compound  symmetry  theory  E_f [eV/atom]
ZnIn2Ge3O10  Amm2  r2SCAN  -1.70
Y4Bi2O  I4/mmm  r²SCAN+rVV10  -1.49
Ca4Ni3O10  P21/c  r2SCAN  -2.05
TlVO3  P2_1/m  r2SCAN  -2.09